First-principles data

chalcopyrite BeSnP2 by derived from HSE06, and from the study of doping limits (r2SCAN, against HSE06's band edges) → energy difference between the n-type and p-type doping limits 1.80 eV
M'-lutetium tantalate in No. 13 by DFT (r2SCAN) → ΔHf -3.5 eV per atom
Nb4ReAl3 in I4/mcm by DFT (r2SCAN) → cell volume per atom 17 Å3/atom
LiAu3Ga3 in R-3 by DFT (r2SCAN) → bulk modulus B0 80 GPa
orthorhombic NbSe5 in No. 63 by r2SCAN+rVV10 → interlayer slip barrier per unit area 3.99 meV/Å², interlayer slip barrier (harder-to-shear interface if there are two) 3.99 meV/Å²
cubic ordered Ba0.25Sr0.75 in No. 221 by DFT (PBEsol) → shear modulus 6 GPa, Young's modulus E 16 GPa
rhombohedral Ti6GaC in No. 148 by DFT (PBEsol) → computed Eg 0.0 eV
tetragonal Nb4CoSi in No. 124 by DFT (PBEsol) → shear modulus 106 GPa, Young's modulus E 270 GPa
rhombohedral Ba2LuBiO6 in No. 148 by r2SCAN+rVV10 → elongation ratio of the Wulff shape 1.05, flatness of the Wulff construction 1, percentage of total facet area from the dominant form in the equilibrium morphology 27 %, surface energy weighted by Wulff facet area fractions 1.33 J/m^2, ΔEf (5 nm particle) -2.593 eV per atom, particle sphericity from the Wulff construction 0.94
hexagonal Zr5CuIn3 (10-10) in No. 189 by RPBE → *COOH adsorption energy ΔE from RPBE -2.25 eV, *HCOO adsorption energy ΔE from RPBE -3.31 eV, E_ads(COOH) − E_ads(HCOO) (RPBE) 1.059 eV
monoclinic Cu2ZnSiTe2S2 in No. 5 by hybrid DFT (HSE06) → magnetic moment per atom 0.0 μ_B/atom
monoclinic Y5HfN4 in No. 12 by DFT (r2SCAN) → elongation ratio of the Wulff shape 1.03, flatness of the Wulff construction 1.177, percentage of total facet area from the dominant form in the equilibrium morphology 51 %, surface energy weighted by Wulff facet area fractions 0.95 J/m^2, ΔEf (5 nm particle) -1.340 eV per atom, particle sphericity from the Wulff construction 0.84
Ag2ZnAlF7 weberite by r2SCAN+rVV10 → computed Eg 2.2 eV
Mn2VSbO6 in P1, neutral Mn vacancy, Mn-rich by r2SCAN+U → formation energy E_f 2.8 eV
orthorhombic CaNiIn4 in No. 63 by DFT (r2SCAN) → shear modulus 33 GPa, Young's modulus E 84 GPa
Ruddlesden–Popper Sr2FeO3F by r2SCAN+U → magnetic moment per atom 0.0 μ_B/atom
trigonal BaSi2 in P-3m1 by r2SCAN+rVV10 → elongation ratio of the Wulff shape 1.35, flatness of the Wulff construction 1, percentage of total facet area from the dominant form in the equilibrium morphology 28 %, surface energy weighted by Wulff facet area fractions 0.647 J/m^2, ΔEf (5 nm particle) -0.324 eV per atom, particle sphericity from the Wulff construction 0.93
orthorhombic TmPtGa in No. 62 by DFT (r2SCAN) → bulk modulus B0 130 GPa
ecandrewsite (zinc metatitanate) by r2SCAN for the defects, against the other code's G0W0 band edges → p-type doping limit above the G0W0 VBM 2.22 eV, n-type doping limit below the G0W0 CBM 0.83 eV
Cu2BeGeS4 in I-42m by DD-r2SCANH with spin-orbit coupling → DD-r2SCANH minimum direct gap minus fundamental gap 0.09 eV
monoclinic yttrium oxyorthogermanate in No. 15 by hybrid DFT (HSE06) → ΔHf -3.0 eV per atom
triclinic Rh7TaSe36Cl24 in No. 1 by r2SCAN+rVV10 → D_calc 4.26 g/cm^3, formation energy with respect to competing phases 51 meV atom⁻¹, cohesive energy Ec 3.11 eV per atom
rock-salt MgS in Fm-3m by DFT (r2SCAN) → magnetic moment per atom 0.0 μ_B/atom
Sr3Al3N5 in P-1 by DFT (r2SCAN) → D_calc 4.27 g/cm^3, formation energy with respect to competing phases -3 meV atom⁻¹, cohesive energy Ec 4.94 eV per atom
triclinic PtIn12V3O28 in No. 1 by DFT (r2SCAN) → cell volume per atom 12 Å3/atom
orthorhombic Sc3As2 in No. 62 by DFT (r2SCAN) → surface energy for the energetically favored orientation and termination 1.10 J/m^2, work function ϕ of the energetically favoured termination of the easiest-to-form crystal face 3.07 eV
tetragonal YZr4N4 (310) in No. 87 by DFT (r2SCAN) → surface formation energy 1.5 J/m^2
Sc2Au2Tl in P4/mbm, (310) surface by r2SCAN+rVV10 → surface formation energy 1.4 J/m^2
Ba8Sr8Ca8Mo7SeO48 in F-43m by DFT (r2SCAN) → ΔHf -2.8 eV per atom
trigonal silver hexafluorosilicate in No. 164 by G0W0 with spin-orbit coupling → computed Eg 6.0 eV
FeRh2Cd in P4/mmm, (103) surface by DFT (r2SCAN) → surface formation energy 1.9 J/m^2
Ir5Sn7 in I4mm by DFT (r2SCAN) → cell volume per atom 20 Å3/atom